With r2SCAN+rVV10, we obtain for a Cl atom (bonded to 3 Rh of the surface; one of 2 alike) of reacted MoOCl4 (split into Cl2MoO (on Rh) and 2 × Cl (on Rh)) on bare Rh(111) (coverage 1.01 per nm²) (remark: other products may be lower) a shortest Cl–Rh_surf bond distance of 2.39 Å, a length of the longest bond from chlorine to surface rhodium of 2.47 Å and a height along the surface normal, measured from the adsorbate-free slab's topmost heavy atom of 1.9 Å.